{"formula": "silicon", "case": "Al_Si-Cr_i, charge 0, spin 5/2, about C3v symmetry, nucleus: Si with 4 Si at 2.32 to 2.36 Å, 4.83 Å from the atom with the most spin, mean of 3 alike", "xc": "r2SCAN on HSE06 geometries", "remark": "the isotropic part lacks core polarization", "isotropic ²⁹Si hyperfine parameter A_iso [MHz]": -5.83, "A_dip(²⁹Si) (A∥ = A_iso + 2A_dip) [MHz]": -0.34}